We ran DFT (r2SCAN) on Cs5AuAs2 [R-3m, no. 166] and found that its bulk modulus is 17 GPa.
When MoPd12 [Im-3, no. 204] is calculated with PET-OMat-S (machine-learned potential), the bulk modulus is 154 GPa.